With r²SCAN, we obtain for SnO2 (P42/mnm) with Ta on 2.08% of the Sn sites (5.7×10²⁰ cm⁻³) (periodic array of neutral dopants, at the undoped r2SCAN lattice, no spin-orbit coupling) (remark: not checked against measurements) a band velocity renormalization v/v_undoped at the Fermi surface (corrected for Brillouin-zone folding) of 0.98, an unfolded spectral weight at the Fermi level of 98 %, a contribution of tantalum orbitals to the band on the Fermi surface (FS) of 0.3 % and a band weight on replaced host atom (undoped, at FS) of 1.1 %.
With r²SCAN, we obtain for an O atom (bonded to 2 In and 2 Zn; 3.62 Å from the defect) at an O vacancy holding two H (charge +2; as one H on metal and a hydroxyl; the missing O was bonded to 4 In; nearest metals In at 1.9 Å, In at 2.2 Å, In at 2.3 Å, In at 2.3 Å and Zn at 3.5 Å) in amorphous indium-zinc oxide (1:1 In:Zn) (remark: not checked against measurements; a learned potential made the glass; without the cell's charged background, about 0.2 eV higher per unit of positive charge; with the core hole its sign may differ) an initial-state ΔBE(O 1s) vs. the O mean in the defect-free film of -0.01 eV and an initial-state O 1s core-level shift (CLS) from the same atom's binding energy in the pristine structure of 0.23 eV.
With transition-state theory on optB88-vdW//r2SCAN+rVV10, we obtain for the reaction OH* + CF3COOH → O2CCF3* + H2O on amorphous HfO2 with 6.7 OH per 100 Å² of surface (supercell area 1.19 nm², p_gas = 10 Pa) (remark: r2SCAN+rVV10 missed its lab check on sticking probabilities; an upper limit; no saddle was found; one patch of a glass that a learned potential made; with estimated vibrations) a log10 γ (γ = reaction probability per collision) at 250 °C of 0.0.
Calculations on an In atom (neighbours O at 2.16, 2.16, 2.17, 2.22, 2.22 and 2.24 Å; nearest metal Ga at 3.05 Å; 5.52 Å from the defect) at an O vacancy holding one H (charge 0; as H on metal; the missing O was bonded to 2 In, 1 Ga and 1 Zn; nearest metals In at 1.6 Å, Ga at 2.3 Å, Zn at 2.3 Å, In at 2.4 Å and Ga at 3.4 Å) in amorphous InGaZnO4 generated with a cooling rate of 3 K/ps with r²SCAN (remark: a learned potential made the glass; it may ionize in a larger cell; this form is never the stable one in HSE06) yield a N_s↑ − N_s↓ in the atom's PAW sphere of 0.003 electrons, a p-electron spin moment of the atom within its PAW sphere of 0.000 electrons and a l = 2 spin population in the atom's PAW augmentation sphere of 0.000 electrons.
With ωB97X-D3(BJ), we obtain for the gas-phase oxidative addition Mo(CH2CHCH2)Cp(CO) + NH3 → MoH(CH2CHCH2)(NH2)Cp(CO) a Hirshfeld charge q_Mo in reactant 1 of 0.43 e, a N–H bond length (reacting bond, second reactant) of 1.01 Å, a Mayer bond order of the reacting N-H bond in the second reactant of 1.00 and a nitrogen partial charge in reactant 2 (Hirshfeld scheme) of -0.33 e.
With PBEsol, we obtain for perovskite-structured CaGeO3 (Pnma, stress-free, axes a_pc ≤ b_pc ≤ c_pc) (remark: the same calculation in PBEsol on the r2SCAN+rVV10 structure missed its lab check) an optical relative permittivity parallel to a of 4.51, a high-frequency dielectric constant along b of 4.55 and an ε_∞ along c of 4.55.
Calculations on PtAl2 (platinum dialuminide) (space group Fm-3m, cubic) (fluorite structure, uniaxial tension along [100], all other stress components relaxed) with r²SCAN (remark: past the first instability in r2SCAN) yield a true stress at 25% tensile strain of 21.4 GPa, a true stress at 27.5% tensile strain of 23.7 GPa, a true stress at 30% tensile strain of 26.1 GPa, a true stress at 32.5% tensile strain of 28.6 GPa, a true stress at 35% tensile strain of 30.9 GPa and a true stress at 37.5% tensile strain of 32.9 GPa.
Calculations on the reaction Zn(CH3)2(g) + H* → ZnCH3* + CH4(g) (exchange with a surface group; the molecule's C atom bonds to the surface group's H atom, and the rest of the molecule stays on the surface) at a surface P atom on H-terminated GaP(001)-(2×2) (each dimer carrying one hydrogen atom, supercell area 1.18 nm²) with transition-state theory on ωB97M-V//r2SCAN+rVV10 (remark: not checked against measurements) yield a log10 of the reaction rate per free site in s⁻¹ from the gas at 1 Torr and 400 °C of -4.2, a log10 of the reaction rate per free site in s⁻¹ from the gas at 1 Torr and 550 °C of -3.1, a log10 of the reaction rate per free site in s⁻¹ from the gas at 1 Torr and 700 °C of -2.2, a log10(k/s⁻¹) from the adsorbed state at 400 °C of 3.1, a log10(k/s⁻¹) from the adsorbed state at 550 °C of 4.8 and a log10(k/s⁻¹) from the adsorbed state at 700 °C of 6.0.
With rev-vdW-DF2//r2SCAN+rVV10, we obtain for the reaction [C6H6N]* + Mo(C6H6)2 → [C6H6N]Mo(C6H6)* + C6H6 at a full inhibitor layer of aniline (bound by aniline + OH* → C6H6N* + H2O; 4.5 per nm²), less one molecule per cell, on amorphous Al2O3 with 7.2 OH per 100 Å² of surface (cell footprint 1.11 nm²) (remark: not checked against measurements; a structure isn't fully relaxed; from a constrained structure, not a true saddle; one patch of a glass that a learned potential made; the slab has a lower form; the true top may be higher) an apparent activation energy relative to the separated reactants of 1.96 eV.
With DD-PBE0 on HSE06 geometries, we obtain for the (V(Al)–H(i)) defect complex in AlN (aluminium nitride) (charge -1, spin 1/2, about Cs symmetry, nucleus: N with 4 Al at 1.89 to 1.93 Å, 2.87 Å from the atom with the most spin, mean of 2 alike) an isotropic hyperfine parameter A_iso of ¹⁴N of 3.98 MHz, an axial part b of the ¹⁴N hyperfine interaction (A∥ = a_iso + 2b) of 2.14 MHz, a quadrupolar coupling constant C_Q for nitrogen-14 of 0.13 MHz and a ∫(ρ↑ − ρ↓) dV over the atom's Voronoi cell of 0.037 electrons.
Calculations on the reaction LaO(OH)(g) + e⁻ → LaO⁺(g) + OH⁻(g) + e⁻ with PBE0-D3(BJ)//ωB97X-D3(BJ) (remark: not checked against measurements) yield a thermodynamic energy threshold E_thr at 0 K of 8.31 eV.
With PBEsol, we obtain for wurtzite GaN with Sc on 50% of the cation sites, with the dopants filling adjacent basal planes in turn (stress-free, Ga24Sc24N48 cell, single domain) (remark: not checked against measurements) an elastic stiffness coefficient c11 (Voigt notation) of 260 GPa, an elastic stiffness coefficient c12 (Voigt notation) of 115 GPa, an elastic stiffness coefficient c13 (Voigt notation) of 117 GPa, an elastic stiffness coefficient c33 (Voigt notation) of 230 GPa and an elastic stiffness coefficient c44 (Voigt notation) of 55 GPa.
With transition-state theory on PBE0-D3(BJ), we obtain for the gas-phase reaction Si(nPr)4 → SiH(nPr)3 + propene (remark: not checked against measurements) a log10 of the HPL rate constant k∞ in s⁻¹ at 200 °C of -24.0, a log10 of the HPL rate constant k∞ in s⁻¹ at 300 °C of -17.4 and a log10 of the HPL rate constant k∞ in s⁻¹ at 400 °C of -12.7.
Calculations on strontium- and tantalum-doped TiO2 anatase (1 Sr and 2 Ta in place of titanium in 16 formula units) (lowest-energy configuration found, zero stress, space group C2, axes of the ideal anatase cell with a ≤ b) with PBEsol on r2SCAN+rVV10 geometries (remark: not checked against measurements) yield an average BEC of Ta along a of 8.04 e, an avg. Ta Born effective charge (BEC, bb component) of 8.04 e, a site-averaged BEC of Ta along c of 6.58 e, an average BEC of Ti along a of 6.19 e, an avg. Ti Born effective charge (BEC, bb component) of 6.19 e and a site-averaged BEC of Ti along c of 5.44 e.
With r²SCAN, we obtain for the B(Si) defect in 4H-carborundum (hexagonal Si site, spin moment 1 μB in charge state 0 and 0 μB in charge state -1) (remark: from an extrapolated curve; such barriers missed their lab check, and real ones can be far lower) a Marcus barrier for electron capture in charge state 0 of 1.15 eV, a classical hole capture barrier at charge -1 from the configuration coordinate diagram of 0.13 eV and a Marcus activation energy for hole capture by the defect in charge state -1 of 0.16 eV.
Calculations on the reaction Ru(tmm)(CO)3 → Ru(tmm)(CO)2* + CO* (Ru(tmm)(CO)3 = tricarbonyl(trimethylenemethane)ruthenium) at a full inhibitor layer of trimethylamine (bound by NMe3 → C3H8N* + ½ H2; 3.2 per nm²), less one molecule per cell, on clean ruthenium (0001) surface (cell footprint 1.57 nm²) with r2SCAN+rVV10 (remark: not checked against measurements; the inhibitors move aside, over an unknown barrier) yield a reaction energy from the separated reactants to the adsorbed products of -3.02 eV.
Calculations on layered hexagonal Al0.75Sc0.25N alloyed with La (16.7% of the cation sublattice), flat layers imposed (in-plane lattice fixed to that of wurtzite (0001) at -1% biaxial strain, one Al28Sc12La8N48 special quasirandom structure) with PBEsol (remark: not checked against measurements) yield a lattice parameter a of 3.334 Å and a unit-cell dimension along the c axis of 4.960 Å.
Calculations on interstitial O in ZrSi2 (space group Cmcm) with RPBE (remark: not checked against measurements) yield a formation energy relative to the most stable O site in the extreme Zr-rich limit, where a native defect has zero formation energy of 1.01 eV, a formation energy relative to the most stable O site in the extreme Si-rich limit, where a native defect has zero formation energy of 0.48 eV and a formation energy relative to the most stable O site, at the midpoint of the chemical potential range of 0.27 eV.
With HSEsol, we obtain for a vacancy of Ge next to a vacancy of Si in zinc-blende SiGe (space group F-43m) (an ordered alloy, in its lowest form at each charge) (remark: the spin is unsure; not checked against measurements) a trace of the relaxation volume tensor for q = -2, E_F at the VBM of -30.1 Å^3, a trace of the relaxation volume tensor for q = -2, E_F at the CBM of -24.7 Å^3, a biaxial strain coefficient of the formation energy ((001) plane, tensile strain positive) in charge state -2, Fermi energy at the valence-band maximum of 212 meV/%, a lowest slope of formation energy vs. tensile strain among defect orientations, uniaxial stress along [110], charge -2, Fermi level at the valence band maximum of 76 meV/% and a maximum strain derivative of the defect formation energy over orientations, uniaxial tension along [110], charge state -2, Fermi level at the VBM of 127 meV/%.
Calculations on hydrogen interstitial defect in a-Ga-Zn-O, Ga/Zn = 2/1 (model 3 (168 atoms/cell)) with r²SCAN (remark: a learned potential made the glass; not checked against measurements; the RPA puts such levels lower in energy) yield a thermodynamic transition level (+1/-1) below E_C (most favorable site per charge state, only hydride configurations at q = -1) of -0.56 eV and a +1/-1 transition level depth below the conduction band edge, from the global-minimum site of each charge state of -0.46 eV.
With RPBE//rev-vdW-DF2, we obtain for breakdown of RhH(CO)2 already adsorbed on rhodium (111) into RhH(CO)* and CO* an E_TS − E_IS, with the adsorbed reactant as initial state of 0.10 eV.
Calculations on aniline adsorbed on Si(100)-(2×1) surface with one NH2 and one H per dimer and all NH2 groups aligned on one side of the row (cell footprint 1.18 nm²) with transition-state theory on optB88-vdW//r2SCAN+rVV10 (remark: not checked against measurements) yield an Arrhenius activation energy for molecular desorption (250 °C) of 0.65 eV, a decadic logarithm of the molecular desorption rate constant in s⁻¹ at 150 °C of 9.1, a decadic logarithm of the molecular desorption rate constant in s⁻¹ at 250 °C of 10.6, a decadic logarithm of the molecular desorption rate constant in s⁻¹ at 350 °C of 11.6 and a decadic logarithm of the molecular desorption rate constant in s⁻¹ at 450 °C of 12.3.
With scalar-relativistic MP2, we obtain for a pair of neutral Ne and Pd atoms in vacuum (lowest potential curve found, separated-atom asymptote set to zero) (remark: not checked against measurements) an interaction potential at an internuclear distance of 2 Å of 0.728 eV, an interaction potential at an internuclear distance of 2.2 Å of 0.330 eV, an interaction potential at an internuclear distance of 2.4 Å of 0.153 eV and an interaction potential at an internuclear distance of 2.6 Å of 0.070 eV.
With r2SCAN+rVV10, we obtain for the reaction N (adatom) + Ge (top layer) → N (top layer) + Ge (adatom) (incorporation of an adatom) on clean Si(001)-2×1, with its top layer of Ge (calculated in a cell of 2.36 square nanometers) (remark: its k-points omit Γ, so the gap may be too wide) a highest occupied level of the slab (with N as an adatom, relative to vacuum) of -5.17 eV, a lowest unoccupied level of the slab (with N as an adatom, relative to vacuum) of -4.81 eV, a highest occupied level of the slab (with N in the top layer, and the Ge atom that it displaced as an adatom nearby, relative to vacuum) of -5.07 eV and a lowest unoccupied level of the slab (with N in the top layer, and the Ge atom that it displaced as an adatom nearby, relative to vacuum) of -4.40 eV.
With r2SCAN+rVV10, we obtain for the band of the O-H stretch of OH bonded to Hf (the 2nd highest in wavenumber of 3 such; one mode per cell) at the reacting site before the step Hf-O-H* + SiCl4 → Hf-O-SiCl3* + HCl (earlier: HfCl4 binds at O-H and loses Cl as HCl, then H2O replaces the grafted group's Cl with OH, releasing HCl (three times)) on α-cristobalite SiO2(101) with 4.9 single silanols per nm² (1.6 nm² cell) (remark: such values missed their lab check in r2SCAN+rVV10) a ν̃_harm of 3852 cm⁻¹, an anharmonic wavenumber estimated from a Morse potential of 3667 cm⁻¹ and a harmonic frequency with H replaced by D of 2806 cm⁻¹.
With r²SCAN, we obtain for the rock-salt TiC Σ3 (11-1)/(-1-15)[1-10] asymmetric tilt grain boundary (remark: not checked against measurements) a separation work of 4.16 J m⁻².
Calculations on gaseous Mo(NtBu)Cl2⁻ (doublet, anion of: (tert-butylimido)dichloromolybdenum) with ωB97X-D3(BJ) (remark: a ground state's spin is unsure) yield a Hirshfeld charge on Mo of 0.17 e, a NtBu Hirshfeld charge of -0.38 e, a Hirshfeld charge q(Cl) per atom of -0.40 e, a Hirshfeld spin population on the Mo atom of 0.93, a Hirshfeld spin on the t-butylimido ligand of -0.04 and a Hirshfeld spin population on each Cl atom of 0.06.
Calculations on FeTaP (space group Pnma, orthorhombic) (r²SCAN geometry, b < a < c setting) with HSE06 + Boltzmann transport with a constant mean free path (remark: the same calculation in r2SCAN missed its lab check) yield a weak-field ordinary Hall coefficient at 295 K with the magnetic field along the a axis of -6.90 ×10⁻¹⁰ m³/C, an ordinary R_H (B ∥ b, B → 0, 295 K) of 8.61 ×10⁻¹⁰ m³/C, a 295 K low-field ordinary Hall coefficient (B along c, electrons negative, holes positive) of -7.09 ×10⁻¹⁰ m³/C and a direction-averaged initial slope dρ_H/dB of the ordinary Hall resistivity at 295 K (negative if electron-like) of -1.79 ×10⁻¹⁰ m³/C.
Calculations on HF(aq) (singlet) with B3LYP-D4/C-PCM with no outer waters yield a harmonic wavenumber of 3913 cm-1.
Calculations on the reaction GeH4(g) → GeH3* + H* (dissociative adsorption) at the two atoms of one dimer (bare Si and bare Si) on clean Si(001)-(2×1) surface with one Sn substituted just below the reaction site (cell cross-section 2.36 nm² parallel to the surface) with transition-state theory on HSE06-D3(BJ)//r2SCAN+rVV10 (remark: r2SCAN+rVV10 missed its lab check on barriers) yield a log10 of the reaction rate per free site in s⁻¹ from the gas at 1 Torr and 400 °C of 3.8, a log10 of the reaction rate per free site in s⁻¹ from the gas at 1 Torr and 600 °C of 3.7, a log10 of the reaction rate per free site in s⁻¹ from the gas at 1 Torr and 800 °C of 3.6, a log10 of the reaction rate per free site in s⁻¹ from the gas at 1 Torr and 1000 °C of 3.6, a log10(k/s⁻¹) from the adsorbed state at 400 °C of 10.1 and a log10(k/s⁻¹) from the adsorbed state at 600 °C of 10.6.
With PBEsol ΔSCF on r2SCAN+rVV10 geometries, we obtain for a C atom (bonded to 2 H, C and Al, and to Ru of the surface; C-C 1.53 Å, C-Al 2.01 Å, C-surface Ru 2.52 Å) of intact adsorbed AlEt3 on bare RuAl(110) (coverage 1.00 per nm²) (remark: not checked against measurements) a core-level C 1s binding-energy shift (relative to C bonded to 2 H, C and Al in gaseous AlEt3, after adding the adsorbate-free surface's work function) of -1.13 eV.
With r2SCAN ΔSCF, we obtain for a random atom in amorphous multicomponent oxide with In, Ga and Zn cations in a mole ratio of 3:2:1 (defect-free) (remark: not checked against measurements; a learned potential made the glass) a maximum ΔE_B(In 3d) over 4 sites, referenced to the mean for In in the defect-free film of 0.28 eV, an In 3d ΔBE spread (1σ over 4 sites) of 0.18 eV, a mean O 1s binding energy of 16 sites minus that of all O atoms in the defect-free film of -0.23 eV, an O 1s chemical shift with respect to the average O 1s binding energy in the defect-free film, lowest of 16 sites of -0.75 eV, a maximum ΔE_B(O 1s) over 16 sites, referenced to the mean for O in the defect-free film of 0.24 eV and an O 1s ΔBE spread (1σ over 16 sites) of 0.32 eV.